{"compound": "a-Ga2O3", "system": "non-defective cell, melt-quench realization 5", "method": "r2SCAN ΔSCF", "remark": "such values missed their lab check; a learned potential made the glass", "change in the mean binding-energy difference O 1s less Ga 2p (relative to crystalline β-Ga2O3) [eV]": -0.06}
{"compound": "amorphous Ga-Zn oxide (Ga:Zn = 1:1)", "system": "defect-free, quenched sample 6", "method": "r2SCAN ΔSCF", "remark": "such values missed their lab check; a learned potential made the glass", "change in the mean binding-energy difference O 1s less Ga 2p (relative to crystalline β-Ga2O3) [eV]": -0.06, "change in the mean binding-energy difference O 1s less Zn 2p (relative to crystalline ZnO) [eV]": -0.13}
{"compound": "amorphous In-Ga-Zn oxide (In:Ga:Zn = 2:3:1)", "system": "defect-free", "method": "r2SCAN ΔSCF", "remark": "such values missed their lab check; a learned potential made the glass", "change in the mean binding-energy difference O 1s less Ga 2p (relative to crystalline β-Ga2O3, mean over 8 quenched samples) [eV]": -0.24, "change in the mean binding-energy difference O 1s less Ga 2p (relative to crystalline β-Ga2O3, lowest of 8 quenched samples) [eV]": -0.36, "change in the mean binding-energy difference O 1s less Ga 2p (relative to crystalline β-Ga2O3, highest of 8 quenched samples) [eV]": -0.15, "scatter (1σ) of the change in the mean binding-energy difference O 1s less Ga 2p (over 8 quenched samples) [eV]": 0.07, "change in the mean binding-energy difference O 1s less In 3d (relative to crystalline In2O3, mean over 8 quenched samples) [eV]": 0.18, "change in the mean binding-energy difference O 1s less In 3d (relative to crystalline In2O3, lowest of 8 quenched samples) [eV]": 0.04}
{"compound": "amorphous gallium-zinc oxide (1:2 Ga:Zn)", "system": "non-defective cell, melt-quench realization 4", "method": "r2SCAN ΔSCF", "remark": "such values missed their lab check; a learned potential made the glass", "change in the mean binding-energy difference O 1s less Ga 2p (relative to crystalline β-Ga2O3) [eV]": -0.02, "change in the mean binding-energy difference O 1s less Zn 2p (relative to crystalline ZnO) [eV]": -0.26}